DFT results

rev-vdW-DF2 gives PF* decomposition into F* + P* on molybdenum/silicon-terminated tetragonal MoSi2(110) (remark: the saddle is mainly another motion than the bond's breaking) a d_TS(F-P), breaking bond of 1.72 Å, a magnitude of the TS imaginary frequency with the slab atoms held fixed of 95 1/cm, a q_ads(TS), net Bader charge of -0.98 e and a zero-point energy contribution to the forward activation barrier of -0.01 eV.